ωB97M-V//r²SCAN+rVV10 gives the reaction O-H* + Ru(cymene)(chd) → O-Ru(chd)(cymene·H)* (Ru(cymene)(chd) = (1,3-cyclohexadiene)(p-cymene)ruthenium) on SiOCH model surface of methylated a-SiO2 (2.8 Si-CH3/nm², 1.4 OH/nm²) (1.45 nm² cell) (remark: r2SCAN+rVV10 missed its lab check on barriers; a lower path may exist; one patch of a glass that a learned potential made; the slab may have a lower form) an activation barrier (from the adsorbed state) of 2.11 eV and a transition-state energy (relative to the separated reactants) of 1.03 eV. ωB97M-V//r²SCAN+rVV10 predicts that the reaction H2(g) + F* → H* + HF(g) (exchange with a surface group; the two bonds swap partners) at a surface Si atom on Si(001) surface with a 2×1 surface unit cell and F termination (2.36 nm² cell) (remark: not checked against measurements) has an activation barrier (from the adsorbed state) of 2.18 eV, a transition-state energy (relative to the separated reactants) of 2.10 eV, a reverse barrier (from the adsorbed products) of 1.65 eV and an overall barrier (largest rise from any state to a later one, desorption included) of 2.18 eV.